Computed values

* Si(111) surface with each outermost Si atom capped by one H atom, surface Si atom (bonded to 3 Si, and to Si of the adsorbate; level with the adsorbate-free surface's top heavy atom) beside reacted SiH2 (turned into SiH3 (with H from the slab, on Si)), coverage 0.87 per nm²: PBEsol ΔSCF on r2SCAN+rVV10 geometries (remark: its lab check passed, but had no case like this; other products may be lower) binding energy Eb of the silicon 2p3/2 level with respect to the vacuum level of the surface without adsorbates (calibrated to one measured line) 104.15 eV, Si 2p3/2 binding energy shift relative to the substrate peak 0.03 eV